| Crystal | System | Method | Remark | Result |
|---|---|---|---|---|
| Si(100)-(2×1), with one Cl on each dimer atom | etch step (*O)2(*SiCl)SiCl + HCl(g) → (*O)(*SiCl)SiCl2 + *OH (HCl breaking the Si-O back bond; O inserted in two of its back bonds), 1.18 nm² cell | HSE06-D3(BJ)//r²SCAN+rVV10 | its k-points omit Γ, so the gap may be too wide | theoretical gap of the thin slab with its surface states (before the step) 2.07 eV; highest occupied level of the slab (before the step, relative to vacuum) -6.54 eV; lowest unoccupied level of the slab (before the step, relative to vacuum) -4.48 eV; theoretical gap of the thin slab with its surface states (with the products adsorbed) 2.11 eV |
| amorphous Si2N2O with 1.7 NH2, 3.4 OH and 3.4 NH per nm² | etch step (*NH)2(*O)Si(OH) + HCl(g) → (*NH)(*O)SiCl(OH) + *NH2 (HCl breaking the Si-N back bond), at the Si that starts bonded to O at 1.62, O at 1.66, N at 1.70 and N at 1.73 Å, whose 1.73 Å bond breaks, 1.18 nm² cell | r²SCAN+rVV10 | one patch of a glass that a learned potential made; one site of one small amorphous model; the saddle covers only a later part of the step; the surface is metastable, as it has a lower form | theoretical gap of the thin slab with its surface states (at the transition state) 4.45 eV |
| SiC (4H polytype, (0001̄) face, H-covered) | neutral Ge atom on Si's site, A_cell = 0.98 nm² | HSE06-D3(BJ)//r²SCAN+rVV10 | its k-points omit Γ, so the gap may be too wide | theoretical gap of the thin slab with its surface states (with Ge in the second atomic layer) 3.71 eV; highest occupied level of the slab (with Ge in the second atomic layer, relative to vacuum) -4.49 eV; lowest unoccupied level of the slab (with Ge in the second atomic layer, relative to vacuum) -0.78 eV; theoretical gap of the thin slab with its surface states (with Ge in the fourth atomic layer) 3.72 eV; highest occupied level of the slab (with Ge in the fourth atomic layer, relative to vacuum) -4.49 eV; lowest unoccupied level of the slab (with Ge in the fourth atomic layer, relative to vacuum) -0.78 eV |
| Ge(100)-(2×1), with one Br on each dimer atom | etch step (*Ge)2GeBr2 + HF(g) → (*Ge)GeBr2F + *GeH (HF breaking the Ge-Ge back bond; once the site has reacted with 1 Br2), 1.28 nm² cell | HSE06-D3(BJ)//r²SCAN+rVV10 | includes the strain of a crowded layer; its k-points omit Γ, so the gap may be too wide; other bonds change too; the saddle covers only a later part of the step | theoretical gap of the thin slab with its surface states (at the transition state) 1.32 eV |